Simulation summary

F-43m InSb containing 4.5×10²⁰ cm⁻³ of S_Sb defects (3.12% of Sb sites) (without spin-orbit coupling, r2SCAN+rVV10 cell size and shape kept as before doping, periodically spaced neutral dopants) was studied in HSE06 on r2SCAN geometries (remark: not checked against measurements), where its impurity potential seen by electrons 0.74 eV from E$_C$ at a crystal momentum transfer of 0.83 Å⁻¹ (rms matrix element × V$_{cell}$) equals 320 eV Å³.

the gas-phase ligand-transfer reaction between CrO$_2$Cl$_2$ and SiH$_3$N(CH$_3$)$_2$ that yields CrO$_2$(N(CH$_3$)$_2$)Cl and SiH$_3$Cl was studied in ωB97X-D3(BJ), where its ΔS‡ (298 K, 1 bar, singlet path, vs. separated reactants) equals -206.1 J/(mol K) and its vibrational zero-point component of Δ‡H on the singlet PES referenced to the separated reactants equals 8.6 kJ/mol.

Within HSE06-D3(BJ)//r2SCAN+rVV10, the reaction GaCl3(g) → GaCl2* + Cl* (dissociative adsorption; GaCl2 goes to the As atom and Cl to the Ga atom) at two bonded surface atoms (bare Ga and bare As) on clean (110) face of GaAs (A = 1.35 nm² per surface cell) (remark: r2SCAN+rVV10 missed its lab check on barriers) is found to have an E$_a$ (relative to the adsorbed state) of 0.79 eV, an E$_{TS}$ relative to separated reactants of -1.70 eV and a reverse barrier of 0.33 eV.

Within harmonic transition-state theory on r2SCAN+rVV10//rev-vdW-DF2, the reaction Ir(C2H4)2(acac)* → Ir(CH3C(O)CC(CH3)O)(C2H4)2* + H* on Ir(211) precovered with 2.2 Si per nm² (1.82 nm² cell, acac: acetylacetonate) (remark: the same calculation in rev-vdW-DF2 missed its lab check on clean surfaces' barriers; may be too fast, as any rise to the separated fragments isn't counted) is found to have a log10 of the reactive sticking coefficient at 300 °C of 0.0.

Within harmonic transition-state theory on r2SCAN+rVV10//rev-vdW-DF2, the reaction Cu(P(CH3)3)(acac)* + H* → Cu(P(CH3)3)* + Hacac* on Al-terminated θ-CuAl2(001) precovered with 16.4 H per nm² (1.83 nm² cell, Hacac: acetylacetone (enol), acac: acetylacetonate) (remark: the same calculation in rev-vdW-DF2 missed its lab check on clean surfaces' barriers; the surface itself rearranges; a bond is so stretched that an adsorbate may be little more than its pieces; the layer rearranges into a higher form than its reference, and a lower one may exist; an adsorbed state may be short-lived; it may split as it lands; the barrier may be far too high, as the path may not begin at the reactant's lowest pose; may include a further rebuilding of the surface; only an estimate, as no saddle converged; may be too fast, as any rise to the separated fragments isn't counted) is found to have a log10 of the forward rate constant in s⁻¹ at 200 °C, per site at unit coverages of -10.4, a log10 of the forward rate constant in s⁻¹ at 300 °C, per site at unit coverages of -6.2 and a log10 of the forward rate constant in s⁻¹ at 400 °C, per site at unit coverages of -3.2.

The Li-Be pair (LiGa–BeGa) in beta-Ga$_2$O$_3$ (charge-state-specific ground-state geometry) was studied in r2SCAN meta-GGA (remark: not checked against measurements), where its (1-/2-) charge transition level above the VBM equals 0.72 eV, its ∂(ε(-1/-2) − E$_{VBM}$)/∂P equals -18 meV/GPa and its pressure coefficient of E$_C$ − ε(-1/-2) equals 64 meV/GPa.

the reaction HCHO* → HCO* + H* on Rh(111) precovered with 1.9 (MeCp) per nm² (1.57 nm² cell) was studied in rev-vdW-DF2, where its breaking C-H bond distance at the TS equals 1.39 Å, its transition-state imaginary-mode wavenumber with immobile slab atoms, sign dropped equals 381 1/cm, its net atomic Bader charges summed over the adsorbate in the transition state equals -0.50 e and its ZPVE correction to the forward barrier height equals -0.13 eV.

N on O's site next to Si on Al's site in alpha-Al2O3 in R-3c (in its lowest form at each charge) was studied in DD-r2SCAN (remark: not checked against measurements), where its (1+/0) charge transition level above the VBM equals 3.42 eV, its ∂(ε(+1/0) − E$_{VBM}$)/∂P equals -3 meV/GPa and its pressure coefficient of E$_C$ − ε(+1/0) equals 54 meV/GPa.

Within rev-vdW-DF2, H$_2$ on Si-terminated PtSi(011) (cell axes b < a < c) pre-covered with 11.4 F/nm² (in-plane cell area 1.58 nm²) (remark: the surface itself rearranges; the layer rearranges into a lower form than its reference; an adsorbed state may be short-lived; the search may have missed a lower arrangement of the layer; may include a further rebuilding of the surface; the layer is metastable) is found to have a H–H bond length in the adsorbate of 0.75 Å.

Within GGA-PBEsol, the Sn_5 cluster on α-cristobalite SiO$_2$(101) (2.4 OSiMe3/nm², 2.4 OH/nm²) (best structure from the search, no reaction with the substrate) (remark: the same calculation in r2SCAN+rVV10 missed its lab check; may include a change of the surface itself; the program warned about an electronic state; a cluster changed between flat and heaped in this method; the flat form isn't level) is found to have a cluster binding energy per atom with respect to atoms in vacuum (> 0 if bound) of 2.73 eV.

a single P atom adsorbed on Au(100) was studied in RPBE (remark: not checked against measurements), where its energy change on adsorbing an isolated atom on the surface (negative if bound) equals -3.517 eV.

Within r2SCAN meta-GGA, aluminum substituted for tantalum at the (11$\bar{2}$1) twin boundary in WC-structured TaN (Ta substitutional site, 2.1 Å off the boundary plane, 1 solute/0.66 nm²) (remark: not checked against measurements) is found to have a solute binding energy relative to a substitutional site in bulk TaN, negative if bound of -0.42 eV.

Substitutional Co on the Ga site (CoGa) in wurtzite GaN (charge +1, spin 5/2, about C3v symmetry, nucleus: Co with 4 N at 1.90 to 1.91 Å, part of the defect and with the most spin) was studied in DD-PBE0 on HSE06 geometries (remark: transition-metal guests' couplings missed their lab check; the orbital term is left out, and may be large), where its ⁵⁹Co isotropic hyperfine parameter a equals -129 MHz and its ⁵⁹Co dipolar hyperfine term A$_{dip}$ (A$_∥$ = A$_{iso}$ + 2A_dip) equals 0.81 MHz.

Ti(OiPr)4 adsorbed on hydroxylated rutile SnO2(110), with 4.7 terminal OH and 4.7 bridging OH per nm² (intact molecule, surface coverage 0.58 nm^-2) was studied in RPBE-D3//r2SCAN+rVV10 (remark: not checked against measurements; depends on the slab's thickness; at best metastable, as a reacted form is lower in r2SCAN+rVV10), where its adsorption energy (negative if bound) equals -1.21 eV.

Within HSE06 ΔSCF on r2SCAN+rVV10 geometries, a C atom (bonded to 3 H and O; one of 4 alike) of intact adsorbed Hf(OMe)4 on anatase TiO$_2$(001) hydroxylated to 4.7 terminal OH groups/nm² (θ = 0.78 nm⁻²) (remark: not checked against measurements; the real surface's full reconstruction is left out) is found to have a C 1s ΔBE vs. C bonded to 3 H and O in Hf(OMe)4 gas of -0.14 eV.

The recoil ejection of HfCl from the surface of hydroxylated monoclinic HfO2(-111), with 2.3 terminal OH and 2.3 bridging OH per nm², then modified (added HCl: 0.8 per nm²) (kick along the outward normal to the group HfCl as a whole, which has 6 Hf-O bonds to the surface and whose Hf lies 2.41 Å below the highest atom, 1.31 nm² cell at 0 K) was studied in r2SCAN molecular dynamics (remark: not checked against measurements; may be off, as the trajectory didn't conserve energy well), where its estimated asymptotic outward kinetic energy of HfClO(OH) for an initial recoil energy of 14.87 eV equals 0.27 eV.